Relaxed structures from a DFT study of the etch step (*N)2Si(OH)2 + H2O(g) + H2O(g) → (*N)Si(OH)3 + *NH + H2O(g) (H2O breaking the Si-N back bond, with a second H2O as the proton's relay; once the site has reacted with 1 H2O) on β-Si3N4(10-10) with 4.5 NH2 and 4.5 NH per nm²

They can include metastable forms, forms that only their symmetry keeps from distorting, and reference structures, such as a clean host or a free molecule. Many lattices were held, and may come from another functional. Learned potentials proposed many of the starting structures, and made any amorphous part.

A slab (31 H, 53 N, 2 O and 36 Si atoms), relaxed in r2SCAN+rVV10 with the first 48 atoms held:
122
Lattice="11.5584 0 0 -1.5723 11.451 0 0 0 27.5" pbc="T T F"
H 10.96 0.42 6
H 8.77 2.33 6
H 6.58 4.23 6
H 4.39 6.14 6
H 2.2 8.05 6
H 0.01 9.96 6
H 4.84 0.96 7.16
H 2.65 2.87 7.16
H 0.46 4.78 7.16
H 9.83 6.69 7.16
H 7.64 8.6 7.16
H 5.45 10.5 7.16
Si 10.87 0.32 7.48
Si 8.68 2.23 7.48
Si 6.49 4.13 7.48
Si 4.31 6.04 7.48
Si 2.12 7.95 7.48
Si -0.07 9.86 7.48
N 5.23 0.48 7.96
N 9.25 0.66 7.98
N 3.04 2.39 7.96
N 7.06 2.57 7.98
N 0.86 4.29 7.96
N 4.87 4.48 7.98
N 10.23 6.2 7.96
N 2.68 6.39 7.98
N 8.04 8.11 7.96
N 0.49 8.3 7.98
N 5.85 10.02 7.96
N 9.86 10.21 7.98
N 0.35 1.51 8.18
N 9.72 3.42 8.18
N 7.54 5.33 8.18
N 5.35 7.24 8.18
N 3.16 9.15 8.18
N 0.97 11.05 8.18
Si 2 1.19 8.63
Si -0.19 3.1 8.63
Si 9.18 5 8.63
Si 6.99 6.91 8.63
Si 4.8 8.82 8.63
Si 2.61 10.73 8.63
Si 6.14 1.52 9
Si 3.95 3.42 9
Si 1.76 5.33 9
Si -0.43 7.24 9
Si 8.94 9.15 9
Si 6.75 11.06 9
N 7.261 0.614 9.936
N 5.071 2.515 9.939
N 2.876 4.413 9.945
N 0.684 6.309 9.933
N 10.036 8.226 9.936
N 7.865 10.143 9.943
N 2.106 1.246 10.367
N -0.071 3.165 10.368
N 9.297 5.079 10.369
N 7.101 6.99 10.37
N 4.917 8.903 10.371
N 2.747 10.831 10.37
Si 3.267 0.391 11.329
Si 1.061 2.26 11.329
Si 10.427 4.167 11.323
Si 8.229 6.075 11.322
Si 6.044 7.991 11.33
Si 3.885 9.927 11.32
Si 7.413 0.775 11.653
Si 5.223 2.688 11.654
Si 3.018 4.579 11.665
Si 0.812 6.447 11.656
Si 10.159 8.356 11.658
Si 8.027 10.299 11.658
H 0.845 8.73 11.753
N 9.048 0.427 12.112
N 6.861 2.351 12.106
N 4.657 4.258 12.13
N 2.462 6.168 12.113
N 0.217 7.995 12.076
N 9.671 9.962 12.118
N 4.201 1.477 12.261
N 1.97 3.365 12.29
N -0.233 5.256 12.309
N 9.118 7.166 12.314
N 6.972 9.088 12.302
N 4.845 10.985 12.319
N 0.205 1.225 12.437
N 9.56 3.143 12.424
N 7.351 5.061 12.419
N 5.145 6.989 12.427
N 3.028 8.97 12.5
N 0.894 10.861 12.537
Si 10.118 1.554 12.877
Si 7.919 3.48 12.874
Si 5.713 5.407 12.881
Si 3.492 7.34 12.881
H 5.444 10.374 12.881
Si -0.791 11.079 12.878
H 7.326 8.642 13.141
H 2.194 3.026 13.217
H 0.092 4.835 13.169
H 9.464 6.738 13.165
H 4.185 1.309 13.261
Si 2.008 9.929 13.566
H 3.764 11.184 13.843
O 2.977 10.962 14.391
N 10.023 1.231 14.57
N 7.825 3.177 14.57
N 5.621 5.132 14.584
N 3.35 7.049 14.579
N -0.905 10.729 14.58
O 1.215 9.046 14.667
H 0.284 9.361 14.762
H 2.402 7.195 14.916
H 9.696 10.797 14.915
H 9.108 1.455 14.952
H 6.905 3.386 14.951
H 4.714 5.407 14.956
H 10.727 1.688 15.137
H 8.518 3.663 15.128
H 6.336 5.612 15.121
H 3.95 7.639 15.15
H -0.343 11.339 15.17

A slab (35 H, 53 N, 4 O and 36 Si atoms), relaxed in r2SCAN+rVV10 with the first 48 atoms held:
128
Lattice="11.5584 0 0 -1.5723 11.451 0 0 0 27.5" pbc="T T F"
H 10.96 0.42 6
H 8.77 2.33 6
H 6.58 4.23 6
H 4.39 6.14 6
H 2.2 8.05 6
H 0.01 9.96 6
H 4.84 0.96 7.16
H 2.65 2.87 7.16
H 0.46 4.78 7.16
H 9.83 6.69 7.16
H 7.64 8.6 7.16
H 5.45 10.5 7.16
Si 10.87 0.32 7.48
Si 8.68 2.23 7.48
Si 6.49 4.13 7.48
Si 4.31 6.04 7.48
Si 2.12 7.95 7.48
Si -0.07 9.86 7.48
N 5.23 0.48 7.96
N 9.25 0.66 7.98
N 3.04 2.39 7.96
N 7.06 2.57 7.98
N 0.86 4.29 7.96
N 4.87 4.48 7.98
N 10.23 6.2 7.96
N 2.68 6.39 7.98
N 8.04 8.11 7.96
N 0.49 8.3 7.98
N 5.85 10.02 7.96
N 9.86 10.21 7.98
N 0.35 1.51 8.18
N 9.72 3.42 8.18
N 7.54 5.33 8.18
N 5.35 7.24 8.18
N 3.16 9.15 8.18
N 0.97 11.05 8.18
Si 2 1.19 8.63
Si -0.19 3.1 8.63
Si 9.18 5 8.63
Si 6.99 6.91 8.63
Si 4.8 8.82 8.63
Si 2.61 10.73 8.63
Si 6.14 1.52 9
Si 3.95 3.42 9
Si 1.76 5.33 9
Si -0.43 7.24 9
Si 8.94 9.15 9
Si 6.75 11.06 9
N 7.258 0.606 9.942
N 5.069 2.516 9.944
N 2.876 4.416 9.944
N 0.685 6.314 9.936
N 10.043 8.23 9.94
N 7.871 10.144 9.95
N 2.13 1.27 10.372
N -0.078 3.171 10.361
N 9.296 5.087 10.364
N 7.1 6.995 10.365
N 4.911 8.898 10.363
N 2.735 10.819 10.361
Si 3.276 0.389 11.33
Si 1.064 2.275 11.322
Si 10.418 4.168 11.315
Si 8.221 6.077 11.318
Si 6.048 8.002 11.329
Si 3.886 9.924 11.312
Si 7.409 0.765 11.662
Si 5.214 2.678 11.668
Si 3.016 4.581 11.666
Si 0.812 6.422 11.654
Si 10.135 8.36 11.66
H 0.819 8.705 11.718
Si 8.023 10.301 11.673
N 9.046 0.429 12.132
N 6.85 2.342 12.127
N 4.654 4.258 12.12
N 2.459 6.172 12.127
N 0.204 7.978 12.092
N 9.681 9.967 12.141
N 4.186 1.468 12.329
N 1.962 3.381 12.275
N -0.238 5.247 12.314
N 9.117 7.157 12.307
N 6.98 9.087 12.278
N 4.793 11.017 12.263
N 0.195 1.235 12.407
N 9.546 3.148 12.407
N 7.346 5.06 12.411
N 5.152 6.992 12.424
N 3.026 8.967 12.489
N 0.893 10.827 12.506
Si 10.116 1.569 12.864
Si 7.912 3.482 12.876
Si 5.71 5.403 12.873
Si 3.506 7.343 12.881
Si -0.783 11.114 12.886
H 4.641 0.958 13.085
H 0.089 4.809 13.166
H 9.39 6.772 13.201
H 7.09 8.824 13.249
H 2 3.168 13.268
H 4.808 10.816 13.256
Si 1.958 9.866 13.541
H 0.512 8.334 13.852
H 3.059 1.793 14.107
O 1.044 8.876 14.483
O 2.899 10.755 14.516
N 10.047 1.301 14.57
N 7.833 3.19 14.574
N 5.625 5.109 14.571
N 3.398 7.052 14.581
N -0.803 11.088 14.623
H 1.834 1.145 14.807
H 9.116 1.479 14.939
O 2.462 1.915 14.871
H 6.916 3.4 14.961
H 4.706 5.319 14.951
H 2.476 7.205 14.972
H -0.395 10.256 15.037
H 9.833 11.285 15.006
H 10.703 1.869 15.098
H 8.532 3.673 15.127
H 6.316 5.606 15.123
H 4.055 7.592 15.134
H 2.606 11.118 15.392
H 3.316 1.23 16.2
O 3.828 0.582 16.747
H 3.188 0.192 17.349

A slab (35 H, 53 N, 4 O and 36 Si atoms), relaxed in r2SCAN+rVV10 with the first 48 atoms held:
128
Lattice="11.5584 0 0 -1.5723 11.451 0 0 0 27.5" pbc="T T F"
H 10.96 0.42 6
H 8.77 2.33 6
H 6.58 4.23 6
H 4.39 6.14 6
H 2.2 8.05 6
H 0.01 9.96 6
H 4.84 0.96 7.16
H 2.65 2.87 7.16
H 0.46 4.78 7.16
H 9.83 6.69 7.16
H 7.64 8.6 7.16
H 5.45 10.5 7.16
Si 10.87 0.32 7.48
Si 8.68 2.23 7.48
Si 6.49 4.13 7.48
Si 4.31 6.04 7.48
Si 2.12 7.95 7.48
Si -0.07 9.86 7.48
N 5.23 0.48 7.96
N 9.25 0.66 7.98
N 3.04 2.39 7.96
N 7.06 2.57 7.98
N 0.86 4.29 7.96
N 4.87 4.48 7.98
N 10.23 6.2 7.96
N 2.68 6.39 7.98
N 8.04 8.11 7.96
N 0.49 8.3 7.98
N 5.85 10.02 7.96
N 9.86 10.21 7.98
N 0.35 1.51 8.18
N 9.72 3.42 8.18
N 7.54 5.33 8.18
N 5.35 7.24 8.18
N 3.16 9.15 8.18
N 0.97 11.05 8.18
Si 2 1.19 8.63
Si -0.19 3.1 8.63
Si 9.18 5 8.63
Si 6.99 6.91 8.63
Si 4.8 8.82 8.63
Si 2.61 10.73 8.63
Si 6.14 1.52 9
Si 3.95 3.42 9
Si 1.76 5.33 9
Si -0.43 7.24 9
Si 8.94 9.15 9
Si 6.75 11.06 9
N 7.259 0.61 9.942
N 5.07 2.513 9.936
N 2.877 4.415 9.939
N 0.683 6.322 9.937
N 10.05 8.237 9.953
N 7.856 10.135 9.955
N 2.15 1.334 10.331
N -0.058 3.192 10.36
N 9.304 5.087 10.364
N 7.101 6.981 10.367
N 4.876 8.862 10.389
N 2.769 10.781 10.371
Si 3.268 0.394 11.246
Si 1.075 2.282 11.314
Si 10.424 4.165 11.313
Si 8.224 6.062 11.318
Si 6.028 7.961 11.332
Si 3.891 9.909 11.384
Si 7.393 0.76 11.664
Si 5.198 2.646 11.658
Si 3.013 4.553 11.656
Si 0.801 6.422 11.657
Si 10.131 8.353 11.683
H 0.816 8.684 11.718
Si 7.972 10.268 11.686
N 6.836 2.332 12.122
N 4.647 4.224 12.12
N 2.459 6.16 12.073
N 0.215 7.978 12.148
N 0.68 10.815 12.139
N 9.015 0.404 12.154
N 9.594 9.925 12.187
N 0.162 1.226 12.347
N 4.173 1.431 12.252
N 1.965 3.363 12.312
N -0.232 5.234 12.329
N 9.117 7.135 12.32
N 6.924 9.058 12.305
N 4.805 11.009 12.323
N 9.544 3.127 12.382
N 7.359 5.027 12.403
N 5.173 6.919 12.428
H 1.178 10.091 12.632
N 3.181 8.943 12.707
Si 10.106 1.552 12.847
Si -0.853 11.112 12.81
Si 7.918 3.45 12.856
Si 5.728 5.342 12.868
Si 3.536 7.235 12.884
H 0.198 4.723 13.093
H 5.237 10.538 13.111
H 4.396 1.021 13.153
H 2.282 2.995 13.21
H 9.455 6.702 13.17
H 7.206 8.67 13.197
H 0.906 8.332 13.968
Si 2.735 9.567 14.29
N 3.366 6.743 14.531
N -0.582 11.016 14.52
O 2.373 11.155 14.519
H 1.399 11.314 14.547
N 10.144 1.271 14.551
N 7.871 3.129 14.552
N 5.648 5.02 14.574
O 1.353 8.783 14.717
H 2.442 6.454 14.818
H 4.294 3.413 14.895
H -0.275 10.106 14.855
H 9.24 1.413 14.99
H 10.83 1.834 15.044
H 6.957 3.248 14.973
H 4.802 5.45 14.95
H 3.755 1.991 15.111
O 3.483 2.917 15.101
H 8.562 3.615 15.112
H 6.445 5.353 15.104
H -1.383 11.323 15.063
H 3.785 7.305 15.262
O 4.004 9.355 15.318
H 4.091 10.075 15.95

A slab (35 H, 53 N, 4 O and 36 Si atoms), relaxed in r2SCAN+rVV10 with the first 48 atoms held:
128
Lattice="11.5584 0 0 -1.5723 11.451 0 0 0 27.5" pbc="T T F"
H 10.96 0.42 6
H 8.77 2.33 6
H 6.58 4.23 6
H 4.39 6.14 6
H 2.2 8.05 6
H 0.01 9.96 6
H 4.84 0.96 7.16
H 2.65 2.87 7.16
H 0.46 4.78 7.16
H 9.83 6.69 7.16
H 7.64 8.6 7.16
H 5.45 10.5 7.16
Si 10.87 0.32 7.48
Si 8.68 2.23 7.48
Si 6.49 4.13 7.48
Si 4.31 6.04 7.48
Si 2.12 7.95 7.48
Si -0.07 9.86 7.48
N 5.23 0.48 7.96
N 9.25 0.66 7.98
N 3.04 2.39 7.96
N 7.06 2.57 7.98
N 0.86 4.29 7.96
N 4.87 4.48 7.98
N 10.23 6.2 7.96
N 2.68 6.39 7.98
N 8.04 8.11 7.96
N 0.49 8.3 7.98
N 5.85 10.02 7.96
N 9.86 10.21 7.98
N 0.35 1.51 8.18
N 9.72 3.42 8.18
N 7.54 5.33 8.18
N 5.35 7.24 8.18
N 3.16 9.15 8.18
N 0.97 11.05 8.18
Si 2 1.19 8.63
Si -0.19 3.1 8.63
Si 9.18 5 8.63
Si 6.99 6.91 8.63
Si 4.8 8.82 8.63
Si 2.61 10.73 8.63
Si 6.14 1.52 9
Si 3.95 3.42 9
Si 1.76 5.33 9
Si -0.43 7.24 9
Si 8.94 9.15 9
Si 6.75 11.06 9
N 7.262 0.615 9.937
N 5.075 2.514 9.935
N 2.874 4.407 9.944
N 0.683 6.307 9.933
N 10.039 8.229 9.938
N 7.868 10.145 9.946
N 2.091 1.24 10.364
N -0.081 3.166 10.365
N 9.29 5.084 10.369
N 7.096 6.995 10.37
N 4.916 8.906 10.373
N 2.753 10.84 10.373
Si 3.258 0.391 11.322
Si 1.051 2.26 11.326
Si 10.422 4.171 11.32
Si 8.225 6.083 11.325
Si 6.046 7.997 11.335
Si 3.897 9.941 11.323
Si 5.219 2.683 11.65
Si 7.418 0.784 11.653
Si 3.011 4.566 11.663
Si 0.81 6.443 11.657
Si 10.166 8.365 11.662
Si 8.034 10.302 11.665
H 0.848 8.731 11.751
N 9.048 0.43 12.12
N 6.861 2.361 12.102
N 4.65 4.248 12.127
N 2.466 6.161 12.107
N 0.226 7.994 12.077
N 9.681 9.969 12.131
N 4.19 1.477 12.256
N 1.965 3.357 12.281
N -0.235 5.255 12.308
N 9.122 7.173 12.312
N 6.974 9.092 12.306
N 4.842 11.003 12.321
N 0.19 1.234 12.431
N 9.549 3.152 12.417
N 7.336 5.08 12.427
N 5.14 6.996 12.439
N 3.048 8.987 12.517
N 0.886 10.849 12.521
Si 10.11 1.568 12.874
Si 7.912 3.496 12.876
Si 5.689 5.404 12.879
Si 3.475 7.348 12.867
H 5.415 10.41 12.924
Si -0.792 11.107 12.904
H 7.33 8.648 13.144
H 3.868 1.577 13.212
H 0.064 4.853 13.187
H 9.459 6.753 13.169
H 2.048 3.119 13.263
Si 2.001 9.956 13.553
H 3.685 11.319 13.81
O 2.963 10.997 14.398
N 10.017 1.28 14.574
N 7.833 3.214 14.577
N 5.534 5.086 14.563
N 3.129 7.143 14.562
N -0.828 11.033 14.636
O 1.212 9.082 14.665
H 2.948 6.18 14.834
H 1.712 8.236 14.808
H 9.09 1.471 14.945
H 4.629 4.782 14.914
H 6.941 3.526 14.957
H -0.416 10.188 15.024
H 9.803 11.201 15.017
H 1.93 0.924 15.055
H 10.693 1.796 15.127
H 8.573 3.671 15.101
H 3.471 0.94 15.159
O 2.703 1.542 15.173
H 5.97 5.718 15.221
H 3.796 7.547 15.211
H 2.741 3.193 15.433
O 2.729 4.181 15.518
H 2.459 4.337 16.427

A slab (35 H, 53 N, 4 O and 36 Si atoms), relaxed in r2SCAN+rVV10 with the first 48 atoms held:
128
Lattice="11.5584 0 0 -1.5723 11.451 0 0 0 27.5" pbc="T T F"
H 10.96 0.42 6
H 8.77 2.33 6
H 6.58 4.23 6
H 4.39 6.14 6
H 2.2 8.05 6
H 0.01 9.96 6
H 4.84 0.96 7.16
H 2.65 2.87 7.16
H 0.46 4.78 7.16
H 9.83 6.69 7.16
H 7.64 8.6 7.16
H 5.45 10.5 7.16
Si 10.87 0.32 7.48
Si 8.68 2.23 7.48
Si 6.49 4.13 7.48
Si 4.31 6.04 7.48
Si 2.12 7.95 7.48
Si -0.07 9.86 7.48
N 5.23 0.48 7.96
N 9.25 0.66 7.98
N 3.04 2.39 7.96
N 7.06 2.57 7.98
N 0.86 4.29 7.96
N 4.87 4.48 7.98
N 10.23 6.2 7.96
N 2.68 6.39 7.98
N 8.04 8.11 7.96
N 0.49 8.3 7.98
N 5.85 10.02 7.96
N 9.86 10.21 7.98
N 0.35 1.51 8.18
N 9.72 3.42 8.18
N 7.54 5.33 8.18
N 5.35 7.24 8.18
N 3.16 9.15 8.18
N 0.97 11.05 8.18
Si 2 1.19 8.63
Si -0.19 3.1 8.63
Si 9.18 5 8.63
Si 6.99 6.91 8.63
Si 4.8 8.82 8.63
Si 2.61 10.73 8.63
Si 6.14 1.52 9
Si 3.95 3.42 9
Si 1.76 5.33 9
Si -0.43 7.24 9
Si 8.94 9.15 9
Si 6.75 11.06 9
N 7.262 0.604 9.945
N 5.075 2.514 9.942
N 2.884 4.418 9.941
N 0.682 6.307 9.933
N 10.048 8.229 9.937
N 7.877 10.143 9.952
N 2.099 1.267 10.364
N -0.094 3.175 10.359
N 9.295 5.113 10.367
N 7.082 7.011 10.368
N 4.889 8.912 10.37
N 2.723 10.831 10.366
Si 3.266 0.41 11.322
Si 1.058 2.288 11.319
Si 10.42 4.185 11.318
Si 8.226 6.103 11.32
Si 6.038 8.02 11.332
Si 3.882 9.951 11.328
Si 0.817 6.424 11.648
Si 7.409 0.777 11.666
Si 5.222 2.691 11.661
Si 3.02 4.582 11.661
Si 10.152 8.378 11.653
H 0.851 8.706 11.666
Si 8.025 10.308 11.676
N 9.05 0.437 12.141
N 6.864 2.365 12.115
N 4.663 4.271 12.129
N 2.467 6.181 12.113
N 0.228 7.996 12.06
N 9.688 9.98 12.143
N 4.188 1.49 12.274
N 1.98 3.372 12.266
N -0.211 5.243 12.296
N 9.137 7.18 12.295
N 6.983 9.09 12.295
N 4.809 11.024 12.284
N 0.188 1.262 12.423
N 9.545 3.172 12.414
N 7.345 5.096 12.422
N 5.138 7.017 12.441
N 3.026 8.996 12.527
N 0.878 10.869 12.513
Si 10.109 1.592 12.871
Si 7.912 3.509 12.872
Si 5.708 5.428 12.873
Si 3.49 7.356 12.882
Si -0.794 11.143 12.888
H 3.859 1.613 13.224
H 8.781 7.314 13.231
H 6.591 9.273 13.21
H 4.488 11.121 13.242
H 1.74 3.448 13.251
H -0.093 4.98 13.266
Si 1.925 9.897 13.538
H 0.507 8.33 13.795
O 1.01 8.876 14.45
N 10.046 1.345 14.584
N 7.821 3.22 14.574
N 5.627 5.156 14.583
N 3.32 7.027 14.591
O 2.798 10.802 14.575
N -0.829 11.091 14.635
H 3.9 0.13 14.934
H 9.114 1.53 14.948
H 6.899 3.431 14.946
H 2.408 7.326 14.933
H 2.4 4.94 15.024
H 4.722 5.399 14.975
H -0.508 10.207 15.02
H 9.803 11.334 14.991
H 10.692 1.944 15.091
H 8.506 3.731 15.121
O 1.744 4.234 15.138
H 6.34 5.642 15.115
H 1.882 0.817 15.162
H 4.005 7.517 15.161
H 2.239 3.409 15.28
O 2.653 1.432 15.42
H 2.699 1.376 16.381

A slab (35 H, 53 N, 4 O and 36 Si atoms), relaxed in r2SCAN+rVV10 with the first 48 atoms held:
128
Lattice="11.5584 0 0 -1.5723 11.451 0 0 0 27.5" pbc="T T F"
H 10.96 0.42 6
H 8.77 2.33 6
H 6.58 4.23 6
H 4.39 6.14 6
H 2.2 8.05 6
H 0.01 9.96 6
H 4.84 0.96 7.16
H 2.65 2.87 7.16
H 0.46 4.78 7.16
H 9.83 6.69 7.16
H 7.64 8.6 7.16
H 5.45 10.5 7.16
Si 10.87 0.32 7.48
Si 8.68 2.23 7.48
Si 6.49 4.13 7.48
Si 4.31 6.04 7.48
Si 2.12 7.95 7.48
Si -0.07 9.86 7.48
N 5.23 0.48 7.96
N 9.25 0.66 7.98
N 3.04 2.39 7.96
N 7.06 2.57 7.98
N 0.86 4.29 7.96
N 4.87 4.48 7.98
N 10.23 6.2 7.96
N 2.68 6.39 7.98
N 8.04 8.11 7.96
N 0.49 8.3 7.98
N 5.85 10.02 7.96
N 9.86 10.21 7.98
N 0.35 1.51 8.18
N 9.72 3.42 8.18
N 7.54 5.33 8.18
N 5.35 7.24 8.18
N 3.16 9.15 8.18
N 0.97 11.05 8.18
Si 2 1.19 8.63
Si -0.19 3.1 8.63
Si 9.18 5 8.63
Si 6.99 6.91 8.63
Si 4.8 8.82 8.63
Si 2.61 10.73 8.63
Si 6.14 1.52 9
Si 3.95 3.42 9
Si 1.76 5.33 9
Si -0.43 7.24 9
Si 8.94 9.15 9
Si 6.75 11.06 9
N 7.26 0.617 9.938
N 5.081 2.517 9.939
N 2.873 4.406 9.944
N 0.682 6.305 9.934
N 10.039 8.23 9.94
N 7.869 10.14 9.94
N 2.086 1.245 10.363
N -0.093 3.165 10.365
N 9.285 5.079 10.373
N 7.096 7 10.369
N 4.915 8.912 10.373
N 2.753 10.845 10.371
Si 3.255 0.395 11.32
Si 1.039 2.258 11.325
Si 10.417 4.168 11.328
Si 8.221 6.086 11.322
Si 6.041 8 11.333
Si 3.89 9.942 11.323
Si 7.419 0.778 11.655
Si 5.22 2.68 11.658
Si 3.006 4.56 11.664
Si 0.809 6.438 11.657
Si 10.168 8.364 11.665
H 0.848 8.725 11.743
Si 8.039 10.297 11.653
N 9.056 0.423 12.082
N 6.864 2.354 12.135
N 4.646 4.244 12.131
N 2.463 6.155 12.11
N 0.226 7.989 12.075
N 9.682 9.966 12.147
N 4.19 1.472 12.259
N 1.958 3.353 12.277
N -0.24 5.255 12.313
N 9.12 7.172 12.314
N 6.979 9.09 12.307
N 4.844 10.996 12.324
N 0.166 1.235 12.421
N 7.323 5.085 12.415
N 5.13 7.001 12.43
N 9.548 3.161 12.45
N 3.032 8.987 12.508
N 0.876 10.849 12.507
Si 10.086 1.567 12.881
Si 7.905 3.514 12.889
Si 5.677 5.411 12.874
Si 3.464 7.352 12.865
H 5.425 10.392 12.91
Si -0.795 11.125 12.904
H 7.381 8.607 13.104
H 3.843 1.593 13.205
H 0.054 4.856 13.195
H 9.479 6.735 13.155
H 1.99 3.165 13.273
Si 1.98 9.955 13.547
H 3.686 11.288 13.802
O 2.964 10.971 14.394
N 9.895 1.32 14.588
N 7.857 3.342 14.612
N 5.515 5.112 14.561
N 3.115 7.161 14.559
N -0.819 11.15 14.632
O 1.16 9.097 14.651
H 9.533 0.391 14.785
H 2.961 6.198 14.844
H 1.647 8.248 14.803
H 4.61 4.806 14.907
H 2.035 0.977 15.01
H 9.186 1.96 14.956
H 6.932 3.569 14.975
H -0.023 0.192 15.064
H 3.569 0.944 15.143
O 2.821 1.571 15.145
H 8.507 3.977 15.068
H -0.552 10.306 15.124
H 5.927 5.769 15.211
H 3.761 7.598 15.208
H 2.779 3.215 15.388
O 2.695 4.202 15.448
H 2.248 4.349 16.286

A slab (35 H, 53 N, 4 O and 36 Si atoms), relaxed in r2SCAN+rVV10 with the first 48 atoms held:
128
Lattice="11.5584 0 0 -1.5723 11.451 0 0 0 27.5" pbc="T T F"
H 10.96 0.42 6
H 8.77 2.33 6
H 6.58 4.23 6
H 4.39 6.14 6
H 2.2 8.05 6
H 0.01 9.96 6
H 4.84 0.96 7.16
H 2.65 2.87 7.16
H 0.46 4.78 7.16
H 9.83 6.69 7.16
H 7.64 8.6 7.16
H 5.45 10.5 7.16
Si 10.87 0.32 7.48
Si 8.68 2.23 7.48
Si 6.49 4.13 7.48
Si 4.31 6.04 7.48
Si 2.12 7.95 7.48
Si -0.07 9.86 7.48
N 5.23 0.48 7.96
N 9.25 0.66 7.98
N 3.04 2.39 7.96
N 7.06 2.57 7.98
N 0.86 4.29 7.96
N 4.87 4.48 7.98
N 10.23 6.2 7.96
N 2.68 6.39 7.98
N 8.04 8.11 7.96
N 0.49 8.3 7.98
N 5.85 10.02 7.96
N 9.86 10.21 7.98
N 0.35 1.51 8.18
N 9.72 3.42 8.18
N 7.54 5.33 8.18
N 5.35 7.24 8.18
N 3.16 9.15 8.18
N 0.97 11.05 8.18
Si 2 1.19 8.63
Si -0.19 3.1 8.63
Si 9.18 5 8.63
Si 6.99 6.91 8.63
Si 4.8 8.82 8.63
Si 2.61 10.73 8.63
Si 6.14 1.52 9
Si 3.95 3.42 9
Si 1.76 5.33 9
Si -0.43 7.24 9
Si 8.94 9.15 9
Si 6.75 11.06 9
N 7.259 0.605 9.942
N 5.074 2.516 9.935
N 2.881 4.425 9.94
N 0.686 6.315 9.932
N 10.044 8.225 9.94
N 7.873 10.14 9.95
N 2.107 1.253 10.369
N -0.066 3.184 10.369
N 9.296 5.098 10.37
N 7.086 6.996 10.367
N 4.896 8.899 10.368
N 2.722 10.811 10.362
Si 3.272 0.389 11.323
Si 1.063 2.276 11.326
Si 10.426 4.182 11.323
Si 8.224 6.091 11.324
Si 6.045 8.009 11.334
Si 3.888 9.938 11.324
Si 5.232 2.69 11.646
Si 0.823 6.438 11.647
Si 7.412 0.773 11.662
Si 3.018 4.588 11.661
Si 10.152 8.374 11.658
H 0.852 8.719 11.703
Si 8.029 10.307 11.672
N 9.053 0.439 12.122
N 6.866 2.362 12.118
N 4.658 4.265 12.109
N 2.471 6.184 12.114
N 0.227 8 12.077
N 9.693 9.978 12.136
N 4.185 1.496 12.255
N 1.999 3.351 12.329
N -0.185 5.233 12.294
N 9.148 7.161 12.289
N 6.99 9.088 12.278
N 4.804 11.026 12.269
N 0.194 1.245 12.422
N 9.556 3.165 12.42
N 7.346 5.085 12.432
N 5.152 7.008 12.451
N 3.034 8.993 12.524
N 0.899 10.871 12.541
Si 10.112 1.575 12.877
H 2.6 2.77 12.913
Si 7.92 3.501 12.879
Si 5.703 5.411 12.879
Si 3.499 7.358 12.89
Si -0.786 11.124 12.908
H 0.054 4.869 13.206
H 4.208 1.367 13.262
H 8.974 7.132 13.283
H 6.775 9.103 13.266
H 4.6 11.009 13.262
Si 1.963 9.909 13.566
H 0.533 8.357 13.852
H 1.293 2.703 14.38
O 1.055 8.9 14.488
N 10.02 1.284 14.572
N 7.836 3.208 14.575
N 5.552 5.07 14.58
N 3.375 7.047 14.589
O 2.897 10.774 14.574
N -0.843 11.069 14.64
H 4.27 0.214 14.917
H 9.085 1.448 14.935
H 4.664 5.449 14.918
H 2.429 7.103 14.948
H 6.925 3.381 14.983
H 9.775 11.166 15.013
H 1.261 1.318 15.076
H 10.681 1.809 15.138
H 4.595 2.865 15.116
H 8.544 3.662 15.139
H 6.286 5.48 15.149
H -0.356 10.283 15.06
O 4.13 2.022 15.227
O 1.449 2.283 15.24
H 3.936 7.672 15.162
H 3.172 2.241 15.339
